crystal & space group & case & theory & result \\
\hline
N & P42/mnm & - & DFT-r2SCAN & first peak position above the first inflection point 0.4 eV \\
Ti$_4$CsGe$_4$Te$_4$ & Cmmm & spin-orbit: if heavy & the bands' velocities (r2SCAN, with PBEsol's spin-orbit correction) & unscreened plasma frequency (r2SCAN, spin-orbit corrected where applicable) 2.60 eV \\
SnHfO$_4$ & Cmmm & temperature: 300, grain: 20 & DFT-PBEsol & κ$_L$ along the c axis at 300 K from the phonon BTE with PBEsol 40.80 W/mK \\
VPO$_5$ & P4/nmm & temperature: 300 & Boltzmann equation in PET-MAD, on a structure that the potential relaxed and DFT didn't & wave-like tunneling fraction of κ$_L$ at 300 K from the Boltzmann transport equation with a machine learning potential 5.61 %; fraction of the scattering of heat-carrying phonons arising from four-phonon (4ph) processes at 300 K in a Boltzmann transport calculation with a machine learning interatomic potential (MLIP) 14.5 %; MFP below which phonons contribute 50% of κ$_{lat}$ at 300 K (ML potential, BTE) 8.2 nm; κ$_{ph}$(300 K) along a from Boltzmann transport with a machine-learned force field 9.92 W/mK; phononic thermal conductivity κ$_{ph}$ parallel to the crystallographic b axis at 300 K from the BTE with a machine learning potential (MLP) 9.92 W/mK; lattice thermal conductivity along the c axis at 300 K (BTE, MLIP) 0.96 W/mK \\
Al$_4$Ba$_3$O$_9$ & P$\bar{3}$1c & - & DFT-r2SCAN & mass density 3.99 g/cm3; E$_{hull}$ (compound itself excluded from the hull) 133 meV atom⁻¹; E$_{coh}$ 6.02 eV per atom \\
Cu3GaS4 & I-42m & - & DFT-r2SCAN & smallest eigenvalue of the plasma frequency tensor 3.61 eV; E$_p$,mid/E$_p$,max of the three principal plasma energies 1; solar absorption efficiency of a flat surface 51 %; daylight transmittance at a film thickness of 200 nm 24 %; LSPR quality factor −ε′/ε″ (λ = 555 nm) 0.00; reflectance R at λ = 555 nm 4 % \\
Ag$_3$Pt & Pm$\bar{3}$m & compare: mixture & RPBE against the same mixture relaxed again & E$_{RPBE}$(compound) − E$_{RPBE}$(competing-phase mixture) 30 meV atom⁻¹ \\
ordered GeSe$_{0.8}$S$_{0.2}$ & C2/m & - & r2SCAN with spin-orbit coupling & signed inversion gap at the r2SCAN level (positive if normal, negative if inverted) 0.09 eV \\